Calculations on Ta3MoC4 in Pm-3m with DFT (r2SCAN) yield a formation energy per atom of -0.47 eV atom⁻¹.
With DFT (r2SCAN), we obtain for ZnCu₃Mg₂ in P6₃/mmc a lowest principal value of ρe-ph at room temperature from r2SCAN with any correction for spin-orbit interaction of 7.03 μΩ-cm.